We ran GGA-PBEsol on O6Pb2SnZr (Amm2) (under biaxial strain of +2% in the (001) plane) (remark: doubtful) and found that its hole mass (harmonic mean over directions) is 1.661 m_e and its energy relative to the unstrained cell is 8.010 meV/atom.
When Hg4Pb4S7Se (Cm) (at the lattice parameters of Pb4Cd4S7Se) is calculated with GGA-PBEsol (remark: doubtful), the hole mass (harmonic mean over directions) is 0.560 m_e.
We ran GGA-PBE on ordered In0.4Ga0.6P (I-4m2) and found that its hole mass (harmonic mean over directions) is 0.167 m_e.
We ran BLYP on tetragonal strontium zirconate (I4/mcm) (-1.6% axial strain in the [001] direction) (remark: doubtful) and found that its hole mass (harmonic mean over directions) is 2.442 m_e.
When GeN4SnZn2 (Pc) (+1.5% axial strain in the [001] direction) is calculated with GGA-PBE (remark: doubtful: the differences between the cells may be largely numerical noise or rounding), the hole mass (harmonic mean over directions) is 0.267 m_e.
We ran GGA-PBE on cubic perovskite CsCaF3 (Pm-3m) (remark: doubtful) and found that its hole mass (harmonic mean over directions) is 3.663 m_e.
We ran r²SCAN on sodium molybdate (Fd-3m) and found that its hole mass (harmonic mean over directions) is 7.066 m_e.
When ordered Sn0.5Ge0.5O2 (Pnc2) is calculated with rev-vdW-DF2, the hole mass (harmonic mean over directions) is 2.107 m_e.